DFT results

With DD-RSH-CAM, we obtain for Cr_i in 3R-moly disulfide (remark: a lower state may be missing; a less sure level; may be too deep; less sure for a partly filled d or f shell; this method missed its lab check) a charge-state transition level (1+/0) under the CBM of 0.09 eV. With HISS, we obtain for a-InGaZnO4:O_i (site hosting a peroxide (O₂²⁻) unit at defect charge 0, one O lying 1.95 and 2.16 Å from two Ga atoms, the other 1.99 Å from Zn and 2.03 Å from Ga) (remark: a learned potential made the glass; not checked against measurements, and a related check on crystals missed; a single hole may be bound too weakly; one site in one model; includes a lasting rearrangement of the glass) a charge-state transition level (1-/2-) under the CBM of 1.94 eV and a charge-state transition level (1-/2-) referenced to the VBM of 1.61 eV.